DFT results

crystal	system	functional	remark	activation energy for permeation, from the gas phase to the top of the easiest path through the glass [eV]	energy barrier for diffusion along the easiest path through the glass (highest point minus lowest-energy site) [eV]
low-density amorphous SiO$_{2}$ network	one N2 molecule, at one cell's bottleneck, in a ring of 9 Si and 9 O atoms, centred 2.59 Å from the nearest atom of the undisturbed glass, closest contact N to O 2.79 Å	PBE0-D3(BJ) on r²SCAN+rVV10 geometries	not checked against measurements; the glass is a bond-switching model; one of the path's saddles is unconfirmed, so the barrier may be too low	-0.03	0.23